First-principles data

orthorhombic BaSiH₂ [Pnma] was studied in r2SCAN+rVV10, where its mass density equals 3.87 g/cm³, its decomposition energy ΔEd (compound minus competing phases) equals 22 meV atom⁻¹ and its atomisation energy per atom equals 3.40 eV per atom.
Within r2SCAN+U, SrMnFe4O8 [P-31m] is found to have a formation energy from the elements of -1.94 eV per atom.
Within PBE, hexagonal ScBC [P6₃/mmc] is found to have a net spin moment of 0.00 μB per atom.
hexagonal FeWP₂ [P6₃/mmc] was studied in r²SCAN, where its modulus of rigidity (G) equals 137.2 GPa and its E-modulus equals 333 GPa.
Within PBE, Pd3Ga [Pnma] (no spin) is found to have a formation energy from the elements of -0.48 eV per atom.
orthorhombic LiVO₅P [Cmme] was studied in r2SCAN+U, where its mass density equals 3.21 g/cm³ and its decomposition energy ΔEd (compound minus competing phases) equals 37 meV atom⁻¹.
Within HSE06, cubic HfPbF₆ [Fm-3m] is found to have a calculated Eg (direct) of 7.12 eV, a mass density of 4.62 g/cm³ and a decomposition energy ΔEd (compound minus competing phases) of -28 meV atom⁻¹.
orthorhombic C₈N₄S₂ [Imm2] was studied in r2SCAN+rVV10, where its mass density equals 1.46 g/cm³, its decomposition energy ΔEd (compound minus competing phases) equals 607 meV atom⁻¹ and its atomisation energy per atom equals 5.62 eV per atom.
Within PBE0, elpasolite BiNaCs₂F₆ [Fm-3m] is found to have a calculated Eg (direct) of 7.36 eV, a mass density of 5.14 g/cm³ and a decomposition energy ΔEd (compound minus competing phases) of -14 meV atom⁻¹.
monoclinic Hg₄YNaO₄ [C2/m] was studied in r²SCAN, where its modulus of rigidity (G) equals 24 GPa and its E-modulus equals 63 GPa.
Within r2SCAN+rVV10, rhombohedral Tl₂Cs₃Cl₉ [R-3c] is found to have a net spin moment of 0.00 μB per atom.
triclinic WFeMn₂O₆ [P1] was studied in r2SCAN+U, where its formation energy from the elements equals -2.01 eV per atom.